First-principles data

Compound; Space group; System; measured; Theory; Result
triclinic Al6InYO12; P1, No. 1; -; -; PBE; "density 4.171 g/cm³; mean distance to the nearest neighbour 1.837 Å; lattice constant a 6.182 Å; lattice constant b 6.414 Å; lattice constant c 6.665 Å; mean distance from In to its 6 nearest neighbours 2.171 Å"
rhombohedral ordered Na0.5Li0.5NbO3; R3, No. 146; -; -; SevenNet-0 (machine-learned potential); formation energy -2.47 eV per atom
orthorhombic ZnRuB4(110) slab; Pmm2, No. 25; 9.8 Å film; -; PET-OMat-S (machine-learned potential); surface energy 0.51 J/m²
orthorhombic Si2CN4(100) slab; Aea2, No. 41; 5.5 Å film; -; PBEsol; surface energy 1.34 J/m²
zinc-blende GaAs; F-43m; (110) surface, 16.1 Å film; ionisation energy 5.47 eV ((110) face, 300 K, photoelectric threshold); rev-vdW-DF2; ionization potential 5.03 eV
LuCoMnSi2; I-4m2; -; -; PBE; formation energy -0.67 eV per atom
KCrS2; R-3m; (11-20) surface, 3.6 Å film; -; r2SCAN; largest spin moment on one atom 3.087 μB
face-centered cubic Pd(111) slab; -; 9.0 Å film; -; PBEsol; "mean distance to the nearest neighbour 2.733 Å; distance between the film's outermost nuclei 6.713 Å; shortest distance between two atoms 2.728 Å"